compound, symmetry, case, theory, result, measured
MgTi₄C₂S, No. 194, -, r2SCAN, magnetic moment 0.0 Bohr magnetons per atom, -
Cs3LaI4Br2, P-4, -, r2SCAN+rVV10, calculated density 4.42 g/cm3; cohesion energy 3.44 eV/atom, -
CuH, No. 186, -, r2SCAN, computed EP at the smallest direct gap 3.98 eV, -
Ba₂P₇Br, No. 11, temperature: 300, "Boltzmann equation in PET-MAD, on a structure that the potential relaxed and DFT didn't", "ratio of coherences' conductivity κC to total lattice thermal conductivity at 300 K (Boltzmann equation, machine-learned force field) 20 %; 4ph share of the total scattering rate of heat-carrying phonons at 300 K (phonon BTE with an ML potential) 17 %; phonon mean free path at which the normalized cumulative κL reaches 0.5 (BTE with an MLFF, T = 300 K) 9.0 nm", -
LiNbPd₆, No. 194, -, r2SCAN, volume per atom 15 Å³ per atom, -
LiCoAs, No. 129, -, r2SCAN, largest local moment 0.84 μB; spontaneous magnetization 0.00 T; magnitude of the spin polarisation P at the Fermi energy 0.0 %; energy gain of the FM state over the most stable alternative spin configuration -16 meV per magnetic atom, -
anatase TiO2, I41/amd, -, r2SCAN, enthalpy of formation -3.3 eV/atom, "formation enthalpy -941.4 kJ/mol (anatase, 298 K)"
Y₂TlC, No. 194, -, r2SCAN, enthalpy of formation -0.5 eV/atom, -
MgPtAl2, Cmcm, -, anisotropic Eliashberg theory in PBEsol, Tc obtained by solving the anisotropic Eliashberg equations 0.0 K, -
CsNa₂NbS₄, No. 121, -, r2SCAN+rVV10, magnetic moment 0.0 Bohr magnetons per atom, -
Ti₂RuSn, No. 225, -, PBE, volume per atom 17 Å³ per atom, -
GeOsS, Pmn21, -, PBEsol, enthalpy of formation -0.3 eV/atom, -
PtGeO₄, No. 43, -, GW (G0W0@r2SCAN), computed bandgap 2.7 eV, -
wurtzite CdO, No. 186, -, r2SCAN, magnetic moment 0.0 Bohr magnetons per atom, -
Ti4InC3, R-3m, -, PBEsol, line resistivity at 8 nm linewidth and 300 K (square cross-section) 30.4 μΩ·cm, -
Rh₃Sn₂Ge, No. 189, -, r2SCAN, volume per atom 19 Å³ per atom, -